LDA+SOC gives CuZr (space group Pm-3m, #221) (-2% (111) biaxial strain) (remark: doubtful: the average over energy may be far from the value at the Fermi level itself, and can even change the other way) an electronic DOS in a window of about ±0.2 eV centered on the Fermi energy of 1.332 states/eV per atom.
PW91 gives Au2Ge2Te5 (space group P-3m1, #164) (remark: doubtful) an electronic DOS in a window of about ±0.2 eV centered on the Fermi energy of 0.414 states/eV per atom.
r2SCAN meta-GGA gives La2AuZn (space group P4/mmm, #123) (+1.6% (001) biaxial strain) an electronic DOS in a window of about ±0.2 eV centered on the Fermi energy of 0.837 states/eV per atom.
r2SCAN meta-GGA gives Ni4AgCuSn2 (space group Pm, #6) (shear strain of +3% between the [001] and [010] directions) an electronic DOS in a window of about ±0.2 eV centered on the Fermi energy of 0.570 states/eV per atom.
GGA-PBE gives BiTaTe4 (space group P-6m2, #187) an electronic DOS in a window of about ±0.2 eV centered on the Fermi energy of 0.842 states/eV per atom.
r²SCAN+rVV10 predicts that SrBeTiPb2 (space group P4/nmm, #129) (lattice fixed to that of CaBeTiPb2) has an electronic DOS in a window of about ±0.2 eV centered on the Fermi energy of 0.311 states/eV per atom, a spin polarization near the Fermi level of -1.90 % and a maximum local spin moment of 1.350 Bohr magnetons.
AM05 gives VWN2 (space group Imm2, #44) an electronic DOS in a window of about ±0.2 eV centered on the Fermi energy of 0.491 states/eV per atom and a mean Fermi speed of 4.105 10⁵ m/s.
r²SCAN+rVV10 predicts that HfNb4N5 (space group Immm, #71) (at a pressure of 5 GPa) has an electronic DOS in a window of about ±0.2 eV centered on the Fermi energy of 0.332 states/eV per atom.